Computed values

Meep, on r2SCAN+U with the gap of HSE06 predicts that CuTiO3 (Imm2) has an extinction ratio of the wire grid at 193 nm of 27.2 dB and a wire-grid transmittance T at λ = 193 nm of 28 %. r2SCAN predicts that rhombohedral Nb$_3$O (niobium oxide) (R$\bar{3}$c) has a net magnetization of 0.00 μ_B/atom. r2SCAN predicts that tetragonal YCu$_6$Si$_2$ (yttrium copper silicide) (P4/mmm) has a shear elastic modulus of 61 GPa and a Young's modulus of elasticity of 160 GPa. DD-RSH-CAM with spin-orbit coupling predicts that alpha-NaSbS$_2$ has a theoretical lowest direct band-to-band transition energy minus band gap in DD-RSH-CAM of 0.00 eV.